Simulation summary

At the r2SCAN level, a F_O-F_O pair in monoclinic HfO₂ (P2₁/c, no. 14) (O site (3 × Hf, 2.04–2.14 Å), q = 0) shows a q_Bader(Hf) for one atom 1.7 Å from the defect center of 2.35 e, a mean Bader charge on 2 O atoms at 2.4 Å from the defect centre of -1.33 e, a q_Bader(Hf) for one atom 2.4 Å from the defect center of 2.69 e, a q_Bader(Hf) for one atom 2.6 Å from the defect center of 2.34 e, a q_Bader(O) for one atom 2.7 Å from the defect center of -1.36 e and a q_Bader(Hf) for one atom 2.7 Å from the defect center of 2.66 e.